First-principles data

1. ReCe2C2 (Pnma, no. 62): DFT-r2SCAN K0 108 GPa
2. Ni2HoSi2 (I4/mmm, no. 139): DFT-r2SCAN K0 150 GPa